Computed values

SevenNet-l3i5 (machine-learned potential) run on WSSe [P-6m2] (remark: doubtful: it includes the strain energy of another functional's geometry) finished: enthalpy of formation = -0.67 eV atom⁻¹
RPBE run on CuCdO2 [P-4m2] finished: enthalpy of formation = -0.57 eV atom⁻¹
MACE-MPA-0 (machine-learned potential) run on ordered Ba0.5Sr0.5ZrO3 [Pm] finished: enthalpy of formation = -3.37 eV atom⁻¹
r²SCAN run on AuK2F4 [C2/m] (remark: doubtful: it includes the strain energy of another functional's geometry) finished: enthalpy of formation = -2.07 eV atom⁻¹
PBE run on RuSi [F-43m] finished: enthalpy of formation = 0.29 eV atom⁻¹; vs measured: RuSi (phase not stated): formation enthalpy = -15.9 kcal/mol (298 K)
SevenNet-l3i5 (machine-learned potential) run on Rh3Ge2Se2 [R-3m] finished: enthalpy of formation = -0.28 eV atom⁻¹
PBEsol run on ordered Cd0.5Zn0.5O [P-4m2] (remark: doubtful: it includes the strain energy of another functional's geometry) finished: enthalpy of formation = -1.20 eV atom⁻¹
r2SCAN+D3(BJ) run on HfWS2Se2 [Pm] finished: enthalpy of formation = -1.03 eV atom⁻¹
PET-OMAD-S (machine-learned potential) run on PbSi2C2Sn [P3m1] finished: enthalpy of formation = 0.45 eV atom⁻¹
PET-OMAD-S (machine-learned potential) run on PdSi [F-43m] finished: enthalpy of formation = -0.01 eV atom⁻¹; vs measured: PdSi (Pnma): formation enthalpy = -0.28 eV/atom
PBE run on Ta2ZrC3 [C2/m] finished: enthalpy of formation = -0.77 eV atom⁻¹
PBEsol run on HfZr3O8 [C222] finished: enthalpy of formation = -3.49 eV atom⁻¹
r²SCAN run on Ba2SrSn3O9 [P4/mmm] (remark: doubtful: it includes the strain energy of another functional's geometry) finished: enthalpy of formation = -2.46 eV atom⁻¹
MACE-MPA-0 (machine-learned potential) run on ordered Sr0.5Ca0.5RuO3 [I-42m] finished: enthalpy of formation = -1.92 eV atom⁻¹
PBEsol run on ordered AlP0.6As0.4 [I-4m2] finished: enthalpy of formation = -0.51 eV atom⁻¹
PBE run on PdNiSi2 [Pmc2_1] finished: enthalpy of formation = -0.48 eV atom⁻¹
PBEsol run on Hg2AsF [R3m] finished: enthalpy of formation = -0.37 eV atom⁻¹
PBE+D3 run on Sn2CdAs2 [R-3m] (remark: doubtful: it includes the strain energy of another functional's geometry) finished: enthalpy of formation = -0.10 eV atom⁻¹
r²SCAN run on ordered Sn0.25Ge0.75C [C2/m] finished: enthalpy of formation = 0.59 eV atom⁻¹
PBEsol run on ordered Hf0.5Zr0.5Si [Pmm2] finished: enthalpy of formation = -0.63 eV atom⁻¹
SevenNet-0 (machine-learned potential) run on WMoBi2I2 [P-6m2] (remark: doubtful: it includes the strain energy of another functional's geometry) finished: enthalpy of formation = 0.43 eV atom⁻¹
LDA run on Ga2Cs2SO3 [R-3m] finished: enthalpy of formation = -1.71 eV atom⁻¹
LDA run on HfSrO3 [P4/mbm] (remark: doubtful: it includes the strain energy of another functional's geometry) finished: enthalpy of formation = -3.70 eV atom⁻¹; vs measured: HfSrO3 (monoclinic): formation enthalpy = -1783.6 kJ/mol (298 K)
PBE+U run on ZnNi3K4F12 [Im-3m] finished: enthalpy of formation = -2.71 eV atom⁻¹
LDA run on CoMoSi [F-43m] (remark: doubtful) finished: enthalpy of formation = -0.29 eV atom⁻¹
PBE run on TaCr5N6 [C2/m] finished: enthalpy of formation = -0.62 eV atom⁻¹
PET-OMat-S (machine-learned potential) run on ordered AlP0.5As0.5 [R3m] finished: enthalpy of formation = -0.55 eV atom⁻¹
rev-vdW-DF2 run on AlLiTe2 [R3m] finished: enthalpy of formation = -0.63 eV atom⁻¹
PET-OMat-S (machine-learned potential) run on MnCdS2 [R3m] (remark: not the ground state) finished: enthalpy of formation = -0.59 eV atom⁻¹
PBE+D3 run on B2 HgCa finished: enthalpy of formation = -0.57 eV atom⁻¹; vs measured: formation enthalpy = -114 kJ/mol (298 K, Knudsen effusion mass spectrometry)
rev-vdW-DF2 run on Ge3S4Se2 [P-3m1] (remark: doubtful: it includes the strain energy of another functional's geometry) finished: enthalpy of formation = -0.25 eV atom⁻¹
MACE-MPA-0 (machine-learned potential) run on zinc-blende Si0.5Sn0.5 finished: enthalpy of formation = 0.14 eV atom⁻¹